First-principles data

When ordered W0.25Mo0.75Se2 [P-6m2] (-3% biaxial strain in the (0001) plane) is calculated with r2SCAN+D3(BJ), the electron band mass is 0.48 m0.
When BeCd3Se2Te2 [Pmm2] is calculated with rSCAN, the electron band mass is 0.12 m0.
When C8H8OS2 [P-1] (+1.5% biaxial strain in the (001) plane, other dimensions held) is calculated with rVV10 (remark: doubtful), the electron band mass is 4.47 m0.
When ordered Y3Sc0.5In0.5N4 [P2/m] (+1.6% uniaxial strain along [100], other dimensions held) is calculated with DFT-r2SCAN, the electron band mass is 0.28 m0.
We ran rVV10 on C4H5NO3 [P212121] (at 2 GPa) (remark: doubtful) and found that its electron band mass is 5.89 m0.
When MgV2S4 [Pnnm] (on the lattice of MgNb2S4) is calculated with DFT-r2SCAN (remark: doubtful: the gap is so narrow that the bands may be inverted), the electron band mass is 0.86 m0.
We ran DFT-HSE06 on B8 MgTe (+2% uniaxial strain along [11-20], other dimensions held) and found that its electron band mass is 0.27 m0.
We ran r2SCAN+D3(BJ) on CaSbSe3 [R-3] and found that its electron band mass is 0.66 m0.
We ran DFT-PBEsol on LiHTe [Pmc21] (+1.5% biaxial strain in the (100) plane) (remark: doubtful) and found that its electron band mass is 0.51 m0.
We ran DFT-r2SCAN on YScCu2O4 [P-3m1] and found that its electron band mass is 0.97 m0.
When NiCo2HfO6 [R3] (+1.6% biaxial strain in the (0001) plane) is calculated with HISS, the electron band mass is 1.29 m0.
We ran r2SCAN+rVV10 on C16H48Ge4Al2P2 [P-1] and found that its electron band mass is 3.38 m0.
When Si2H4O2SSe [Pc] is calculated with HSE06+D3 (remark: doubtful: the k-points may have missed a band edge, or a crossing of bands), the electron band mass is 1.15 m0.
We ran DFT (LDA) on InGa3Al3P7 [R3m] and found that its electron band mass is 0.38 m0.
When Mg3TeSe2 [Immm] (+1% biaxial strain in the (010) plane) is calculated with DFT-PBEsol, the electron band mass is 0.25 m0.
We ran DFT-PBEsol on Al6N5As [R3] (-1% biaxial strain in the (0001) plane) and found that its electron band mass is 0.24 m0.
We ran DFT-HSE06 on MgCu2TiSe4 [I-4] (remark: doubtful) and found that its electron band mass is 0.97 m0.
We ran mTASK on Al3B2P3As2 [R3m] and found that its electron band mass is 0.25 m0.
When C2H8N6NiS2 [P21/c] (at 1 GPa) is calculated with optB88-vdW, the electron band mass is 2.58 m0.
We ran DFT-r2SCAN on Sr2Al2Se5 [Ima2] and found that its electron band mass is 0.29 m0.
When ordered Mg0.25Cd0.75S [R3m] is calculated with vdW-DF-C09, the electron band mass is 0.15 m0.
When ordered SnS0.2Se0.6Te0.2 [I4mm] is calculated with LAK (remark: doubtful: the gap is so narrow that the bands may be inverted), the electron band mass is 0.18 m0.
When AlTaN2O [P4mm] (at 10 GPa) is calculated with DFT-PBEsol, the electron band mass is 0.47 m0.
When Cs2LiYI6 [Fm-3m] (+1% uniaxial strain along [110]) is calculated with DFT-r2SCAN (remark: doubtful), the electron band mass is 1.01 m0.
We ran r2SCAN+D3(BJ) on C5H5BO4 [P21/c] (-2.4% biaxial strain in the (001) plane) and found that its electron band mass is 4.45 m0.
When C20H17ClN2O4 [P1] (at 2 GPa) is calculated with rVV10 (remark: doubtful), the electron band mass is 5.01 m0.
When C2H5F6N2Bi [P21/c] (on the lattice of C2H5F6N2Sb) is calculated with r2SCAN+D4, the electron band mass is 1.91 m0.
We ran r2SCAN+D3(BJ)-ATM on C3H9ClSi [P21/m] (at 4 GPa) and found that its electron band mass is 1.07 m0.
We ran DFT-r2SCAN on MgGeO3 [R3] (-2.4% biaxial strain in the (0001) plane) and found that its electron band mass is 0.35 m0.
We ran HSE06+D3 on C2H4Sb4 [Cc] and found that its electron band mass is 0.46 m0.
We ran rVV10 on C3H3IO2 [Cmce] (at 2 GPa) and found that its electron band mass is 1.85 m0.
We ran HLE16 on zircon LuVO4 (+1% uniaxial strain along [110], other dimensions held) and found that its electron band mass is 1.65 m0.